First-principles data

NbSi2C2Sn (P3m1, no. 156) | PET-OMat-S (machine-learned potential) | formation energy per atom: 0.37 eV/atom
Mg3Si2GeAs6 (P31m) | LAK (remark: doubtful: it includes the strain energy of another functional's geometry) | formation energy per atom: -0.20 eV/atom